Simulation summary

compound & space group & system & observed & functional & remark & specific surface energy [J/m^2] \\
\hline
pyrite-type palladium diselenide(0 0 1) slab & - & 6.3 Å film & - & DFT (PBE) & - & 0.18 \\
FeAl & Pm-3m & (110) surface, 10.1 Å film & - & MS2 & doubtful: it includes the strain energy of another functional's geometry & 1.84 \\
AlZr2C MAX phase(11-20) slab & - & 6.6 Å film & - & PET-MAD-S 1.6 (machine-learned potential) & - & 2.06 \\
hcp nickel(0001) slab & P6_3/mmc & 14.3 Å film & Ni (Fm-3m): mean surface energy 2.28 J/m² (crystal-vapor) & SevenNet-0 (machine-learned potential) & - & 1.67 \\
InCsO2(11-20) slab & P6_3/mmc & 6.8 Å film & - & LAK & doubtful: it includes the strain energy of another functional's geometry & 0.40 \\
t-hafnium dioxide(1 0 0) slab & - & 9.0 Å film & - & revPBE & doubtful: it includes the strain energy of another functional's geometry & 1.25 \\
Sr2NF (strontium nitride fluoride) & R-3m & (11-20)-oriented surface, 3.8 Å film & - & SevenNet-l3i5+D3(BJ) (machine-learned potential) & - & 0.84 \\
SiO2 (silicon(IV) oxide) & I4_1/amd & (1 0 0)-oriented surface, 3.5 Å film & SiO2 (phase not stated): mean surface energy 0.287 J/m² (surface free energy in vacuo) & non-SCC DFTB (tight binding) & - & 0.87 \\
Ag2Mg(1 1 0) slab & C2/m & 11.9 Å film & - & EAM (force field) & - & 0.80 \\
TiAl2 & Cmmm & (100) surface, 3.9 Å film & - & DFT (PBEsol) & - & 1.91 \\
CuCo(11-20) slab & P-6m2 & 7.4 Å film & - & DFT (PBEsol) & - & 2.34 \\
Pb4SnSeTe4 & R3m & (11-20) surface, 9.1 Å film & - & PET-OMAD-S (machine-learned potential) & - & 0.29 \\